Simulation summary

Al4 Cd1 S7 in Pmn2_1 was studied in r²SCAN+rVV10 shifted to the HSE06 gap, where its photon energy hν at the 1 per micron onset of direct absorption equals 4.04 eV, its calculated onset energy in excess of the band gap E_g equals 0.23 eV, its photon energy hν at the 10 per micron onset of direct absorption equals 4.32 eV, its direct absorption coefficient at 589 nm equals 0.00 per μm and its limiting efficiency of a 0.5-micrometre-thick solar cell based on the direct absorption spectrum equals 0.0 %.
Bi1 Ir1 O8 Sc2 in Cmmm was studied in r2SCAN meta-GGA, where its ΔE_f equals -2.13 eV atom⁻¹.
Within r2SCAN meta-GGA, Ag1 Ca2 Rh5 Si2 in P4/mbm is found to have a ΔE_f of -0.67 eV atom⁻¹.
Rh5 Ta2 Ti1 in Pbam was studied in r2SCAN meta-GGA, where its density of states at the Fermi level with spin-orbit coupling equals 0.71 per eV per atom and its E_coh with spin-orbit coupling equals 6.42 eV atom⁻¹.
Within r²SCAN+rVV10, Au1 Bi2 Pt1 Sr1 in P2_1/m is found to have a free-carrier plasma frequency of 3.51 eV, a √⟨v_F²⟩ of 5.73 ×10⁵ m/s, a ρλ of 24.4 ×10⁻¹⁶ Ω m², a minimum plasma frequency of 2.22 eV, a maximum plasma frequency of 4.11 eV and a ρλ along the most favorable axis of 18.0 ×10⁻¹⁶ Ω m².
Within r2SCAN meta-GGA, TaIrGa in P-62m is found to have a mean ε2 over 800–2500 nm (interband only, no Drude term) of 17.
Within r²SCAN+rVV10, Ca3 P1 Sb1 in Pmma is found to have a ΔE_f of -1.23 eV atom⁻¹.
Within r²SCAN+rVV10, C2H2BrN3 in Pbca is found to have a number of 2p electrons per carbon atom in filled states of 2.3, an occupied C 2p band center relative to the valence band maximum of -5.01 eV, a number of 1s electrons per hydrogen atom in filled states of 0.6, an occupied H 1s band center relative to the valence band maximum of -7.26 eV, a number of 2p electrons per nitrogen atom in filled states of 3.5 and an occupied N 2p band center relative to the valence band maximum of -4.26 eV.